Computed values

Task: estimate the r2SCAN result for SrCuO6I (space group P-31c) (-2% biaxial strain in the (0001) plane) (remark: doubtful: the average over energy may be far from the value at the Fermi level itself, and can even change the other way).
Answer: density of states within about 0.4 eV of the Fermi energy 0.554 states/eV per atom

Q: What does r2SCAN give for CsBe4As3 (space group P4/mmm)?
A: The G_VRH is 36.91 GPa, the E_Hill is 88.76 GPa, the C11 is 135.8 GPa, the C12 is 7.62 GPa and the C13 is 22.41 GPa.

Task: estimate the TPSS result for Ca3Ge2O14Sc3Ta (space group P321, no. 150) (remark: doubtful: it includes the strain energy of another functional's geometry).
Answer: ΔE_f -2.88 eV per atom

Task: estimate the PBEsol result for LaY3Si4 (space group Cm) (Cm order with 39% unlike pairs).
Answer: ΔE_f -0.85 eV per atom

Q: What does M11 give for Zn2SnGeW2O12 (space group P-3)?
A: The calculated direct band gap is 9.537 eV.

Task: estimate the HSE06+D3(BJ) result for HfZrVTe6 (space group R3).
Answer: largest single-site spin moment (m_max) 1.928 μB

Task: estimate the HSE06+D3(BJ) result for C20H10N2 (space group P-1, no. 2) (under an applied pressure of 1.5 GPa) (remark: doubtful: the cell isn't fully relaxed).
Answer: calculated E_gap 1.38 eV

Task: estimate the PBEsol+U result for O3-lithium chromium oxide ((10-11)-layered antiferromagnetic order) (remark: doubtful: it includes the strain energy of another functional's geometry).
Answer: energy referenced to the state obtained from a ferromagnetic (FM) initial guess 0.82 meV per Cr atom

Task: estimate the r2SCAN result for Co2GeMoSi2Ti3 (space group Imm2, no. 44).
Answer: density of states within about 0.4 eV of the Fermi energy 0.538 states/eV per atom and energy relative to the Pm ordering 2.031 meV/atom

Q: What does r2SCAN give for Ba2MnO6U (space group Fm-3m, no. 225) (remark: doubtful: the cell is unstable against strain in DFT)?
A: The G_VRH is 55.50 GPa, the E_Hill is 143.7 GPa, the C11 is 182.9 GPa, the C12 is 83.47 GPa, the C44 is 59.73 GPa and the Poisson's ratio ν_H in the Hill approximation is 0.295.

Task: estimate the PBEsol result for gamma′-trinickel aluminide (space group Pm-3m, no. 221) (ε_[111] = -0.8%, uniaxial).
Answer: volume per atom 10.8 A^3/atom

Task: estimate the r2SCAN result for ClH4InNa2O4 (space group P4/nmm, no. 129).
Answer: volume per atom 13.0 A^3/atom

Q: What does LAK give for Au3NbZn2 (space group P4/mmm, no. 123)?
A: The calculated E_gap is 0.00 eV.

Task: estimate the r2SCAN+rVV10 result for Mg2O12Pd2SeTe (space group C2, no. 5).
Answer: CBM effective mass 1.82 m0

Task: estimate the CAM-B3LYP result for GeSe4Sn (space group C2/m, no. 12) (remark: doubtful).
Answer: optical absorption threshold at 10 per micron 3.925 eV, 589 nm reflectivity 21.16 %, refractive index at a wavelength of 589 nm 2.704, optical constant k at λ = 589 nm 0.000, refractive index at a wavelength of 193 nm 3.471 and optical constant k at λ = 193 nm 1.757

Task: estimate the PBEsol result for FeHHf (space group Pmma, no. 51).
Answer: bulk modulus K 173 GPa